First-principles data

Within r²SCAN+rVV10 on rescaled r²SCAN geometries, the V_Zr–Cl complex in ZrSi$_{2}$ (space group Cmcm) (remark: not checked against measurements) is found to have a base-10 logarithm of the number of vacancies per host atom needed to bind half of the chlorine atoms at 100 °C of -31.6, a base-10 logarithm of the number of vacancies per host atom needed to bind half of the chlorine atoms at 400 °C of -17.6 and a base-10 logarithm of the number of vacancies per host atom needed to bind half of the chlorine atoms at 800 °C of -11.2. the bimolecular gas-phase exchange GaH$_{2}$F + AlH$_{3}$ → GaH$_{3}$ + AlH$_{2}$F was studied in collision theory for hard spheres 5 Å across (remark: not checked against measurements; no saddle was found, and the real rate may be far lower), where its log10 k$_{∞}$ at 100 °C (upper limit, k$_{∞}$ in cm³ molecule⁻¹ s⁻¹) equals -9.3, its log10 k$_{∞}$ at 200 °C (upper limit, k$_{∞}$ in cm³ molecule⁻¹ s⁻¹) equals -9.3, its log10 k$_{∞}$ at 300 °C (upper limit, k$_{∞}$ in cm³ molecule⁻¹ s⁻¹) equals -9.2 and its log10 k$_{∞}$ at 400 °C (upper limit, k$_{∞}$ in cm³ molecule⁻¹ s⁻¹) equals -9.2. Within HSE06-D3(BJ)//r²SCAN+rVV10, the reaction Hf(C2H5)3* + F* + C2H6(g) → Hf(C2H5)4* + HF(g) at a top Hf atom (originally bonded to 6 F) on HfF4(-111) (1.78 nm² cell) (remark: not checked against measurements) is found to have a ΔE$_{rxn}$ for the ligand-uptake step of 2.90 eV. A substitutional boron impurity at the indium site (B$_{\mathrm{In}}$) in cubic In$_{2}$O$_{3}$ (In site symmetry C2, defect charge +2, B off-site, excl. free-carrier scattering, N$_{def}$ = 1e20 cm^-3) was studied in PBEsol (partly with r²SCAN force constants) + T-matrix and Boltzmann transport (remark: the same calculation in r2SCAN missed its lab check on dopants that give free carriers; the defect's scattering is probably a little low), where its reduction in lattice thermal conductivity at room temperature equals 28 % and its extra thermal resistivity at room temperature equals 30 m K/kW. The removal of one surface atom as GaF3(g) on GaN(10$\bar{1}$0) whose top Ga and N atoms each bear one F and one H respectively, after adsorbing 1.0 HF per nm² (in-plane supercell area: 0.99 nm2) was studied in RPBE//r²SCAN+rVV10 (remark: not checked against measurements; an upper bound), where its removal energy of the most easily removed site found, with surface species providing any ligands equals 2.75 eV. gaseous Pt(CO)2(py) (name: dicarbonyl(pyridine)platinum) was studied in ωB97M-V//ωB97X-D3(BJ), where its C 2p AO contribution to the excess-electron MO (fragmented anion) equals 64 %, its O 2p AO contribution to the excess-electron MO (fragmented anion) equals 23 %, its portion of the attached electron's MO in the fragmented anion not spanned by the occupied free-atom shells equals 12 % and its RMS radius of the excess-electron orbital in the fragmented anion equals 2.4 Å. A C atom (in a molecule with no bond to the surface; bonded to 3 H and N; one of 2 alike) of intact adsorbed SiH3(NMe2) on α-cristobalite SiO2(101) with 4.9 single silanols per nm² (coverage 0.61 per nm²) was studied in PBEsol ΔSCF on r²SCAN+rVV10 geometries (remark: not checked against measurements), where its core-level C 1s binding-energy shift (relative to C bonded to 3 H and N in gaseous SiH3(NMe2)) equals -0.10 eV. Within RPBE//r²SCAN+rVV10, the removal of one surface atom as CCl2(g) on initially bare diamond(100), with symmetric dimers (2×1), after adsorbing 7.9 Cl per nm² (1.01 nm² cell) (remark: not checked against measurements; an upper bound; its electronic state is in doubt; r2SCAN+rVV10's magnetism here may be an artefact) is found to have a removal energy of the most easily removed site found, with surface species providing any ligands of 6.58 eV. An O vacancy holding one H (charge -1; with two electrons trapped on metals) in a-InGaZnO$_{4}$ at a low density of 5.24 g/cm³ was studied in DFT (r2SCAN) (remark: not checked against measurements; a learned potential made the glass; with the core hole its sign may differ; some sites may ionize in a larger cell; some sites include a lasting rearrangement of the glass; most sites are probably less stable than at charge +1), where its 1σ of ΔE$_{B}$(O 1s, initial state) over 30 sites, each averaged over O within 4 Å of the defect, referenced to those atoms without the defect equals 0.11 eV. Within rev-vdW-DF2, Zr in place of one Al atom in the top plane of the Al/Ni-terminated NiAl(110) surface (remark: this method missed its lab check on pure metals) is found to have a formation energy of substitutional Zr on the Al site (referenced to the elemental solids) of 0.25 eV and an impurity segregation energy, E(this site) − E(same site type 4.2 Å deep) of -0.75 eV. The band of the symmetric C-H stretch of CH3 bonded to N (2 modes per cell) at the reacting site after the step SiMe3(NMe2) → SiMe3* + NMe2* on pristine Cu(100) slab (slab model with a cell area of 1.0 nm²) was studied in r²SCAN+rVV10 (remark: such values missed their lab check in r2SCAN+rVV10; the product may have lower forms), where its intensity-weighted band centre (harmonic) equals 2885 cm⁻¹, its Morse estimate of the anharmonic vibrational wave number equals 2732 cm⁻¹ and its vibrational wavenumber in the harmonic approximation with hydrogen exchanged for deuterium equals 2076 cm⁻¹. Within RPBE on r²SCAN geometries, vacancy-assisted chromium migration in IrSi (space group Pnma) (substitutional on the Ir site, paired with an Ir vacancy, b < a < c setting, chemical potentials limited by the elemental phases or spontaneous vacancy formation, competing compounds neglected) (remark: the same calculation in r2SCAN missed its lab check; diffusion in real samples may be far faster) is found to have an Ir-rich activation energy for diffusion via equilibrium vacancies of 4.35 eV and a Si-rich activation energy for diffusion via equilibrium vacancies of 3.02 eV.